When the reaction [C6H17N2Si]* + RuCp2 → C5H5* + [C6H17N2Si]Ru(C5H5)* (RuCp2 = bis(cyclopentadienyl)ruthenium) at a full inhibitor layer of bis(dimethylamino)dimethylsilane (bound by SiMe2(NMe2)2 → SiC6H17N2* + ½ H2; 1.9 per nm²), less one molecule per cell, on bare Ru(0001) slab (10 Pa gas pressure, 1.57 nm² cell) is calculated with transition-state theory on rev-vdW-DF2//r²SCAN+rVV10 (remark: not checked against measurements; from a constrained structure, not a true saddle; the product can fall back, so it assumes a further step that takes 1 s; with estimated vibrations), the log10 of the net turnover frequency in s⁻¹ at 150 °C, neglecting competing reactions is -14.8, the log10 of the net turnover frequency in s⁻¹ at 250 °C, neglecting competing reactions is -14.6 and the log10 of the net turnover frequency in s⁻¹ at 350 °C, neglecting competing reactions is -14.4.
When the reaction N-H* + MoCl5 → N-MoCl4* + HCl at a full inhibitor layer of 1,2,4-triazole (bound by triazole + NH2* → C2H2N3* + NH3; 3.4 per nm²), less one molecule per cell, on amorphous Si3N4 with 4.3×10¹⁴ cm⁻² NH2 and 4.3×10¹⁴ cm⁻² NH (10 Pa gas pressure, 1.16 nm² cell) is calculated with transition-state theory on r²SCAN+rVV10 (remark: not checked against measurements; an unconfirmed saddle; its edge-sharing tetrahedra may be unusually reactive; one patch of a glass that a learned potential made; the slab has a lower form; with estimated vibrations), the log10 of the net turnover frequency in s⁻¹ at 250 °C, neglecting competing reactions is -1.6, the log10 of the net turnover frequency in s⁻¹ at 400 °C, neglecting competing reactions is -0.5 and the log10 of the net turnover frequency in s⁻¹ at 550 °C, neglecting competing reactions is -0.5.
When the reaction phenol → OPh* + H* (by O-H scission, opening one of the surface's Si-O bonds) on methylated a-SiO2 representing SiOCH, with surface densities of 2.8 nm⁻² for Si-CH3 and 1.4 nm⁻² for OH (10 Pa gas pressure, 1.45 nm² cell) is calculated with transition-state theory on optB88-vdW//r²SCAN+rVV10 (remark: r2SCAN+rVV10 missed its lab check on sticking probabilities; one patch of a glass that a learned potential made; the product can fall back, so it assumes a further step that takes 1 s; the slab may have a lower form), the log10 of the net turnover frequency in s⁻¹ at 150 °C, neglecting competing reactions is -4.5, the log10 of the net turnover frequency in s⁻¹ at 250 °C, neglecting competing reactions is -6.2, the log10 of the net turnover frequency in s⁻¹ at 350 °C, neglecting competing reactions is -7.4 and the log10 of the net turnover frequency in s⁻¹ at 450 °C, neglecting competing reactions is -8.2.
When the reaction MoOF4 → MoF4* + O* at a full inhibitor layer of butanethiol (bound by BuSH → C4H9* + S* + ½ H2; 2.7 per nm²), less one molecule per cell, on bare W(110) slab (10 Pa gas pressure, 1.48 nm² cell) is calculated with transition-state theory on rev-vdW-DF2//r²SCAN+rVV10 (remark: not checked against measurements; the product can fall back, so it assumes a further step that takes 1 s; with estimated vibrations), the log10 of the net turnover frequency in s⁻¹ at 250 °C, neglecting competing reactions is 1.7, the log10 of the net turnover frequency in s⁻¹ at 400 °C, neglecting competing reactions is 1.5 and the log10 of the net turnover frequency in s⁻¹ at 550 °C, neglecting competing reactions is 1.4.
We ran transition-state theory on r²SCAN+rVV10 on the reaction WF6 → WF5* + F* on amorphous HfO2 with 6.7 OH per 100 Å² of surface (10 Pa gas pressure, 1.19 nm² cell) (remark: this method missed its lab check on sticking probabilities; a higher saddle may lie on the way; includes a rearrangement of the surface; one patch of a glass that a learned potential made; other bonds change too; the product can fall back, so it assumes a further step that takes 1 s) and found that its log10 of the net turnover frequency in s⁻¹ at 150 °C, neglecting competing reactions is -3.7, its log10 of the net turnover frequency in s⁻¹ at 250 °C, neglecting competing reactions is -2.9, its log10 of the net turnover frequency in s⁻¹ at 350 °C, neglecting competing reactions is -2.3 and its log10 of the net turnover frequency in s⁻¹ at 450 °C, neglecting competing reactions is -1.9.
When the reaction HfCp(NMe2)3 → C11H22HfN3* + H* (by C-H scission; HfCp(NMe2)3 = (cyclopentadienyl)tris(dimethylamido)hafnium) at a full inhibitor layer of 3-hexyne (bound by hexyne → C6H9* + ½ H2; 2.7 per nm²) on bare Cu(111) (1.48 nm² cell, gas at 10 Pa) is calculated with transition-state theory on optB88-vdW//r²SCAN+rVV10 (remark: not checked against measurements; a product has no bond to the surface, and might desorb; an unconfirmed saddle; assumes that the H is carried off; the inhibitors move aside, over an unknown barrier; with estimated vibrations), the log10 of the net turnover frequency in s⁻¹ at 150 °C, neglecting competing reactions is -10.3, the log10 of the net turnover frequency in s⁻¹ at 250 °C, neglecting competing reactions is -8.8 and the log10 of the net turnover frequency in s⁻¹ at 350 °C, neglecting competing reactions is -7.8.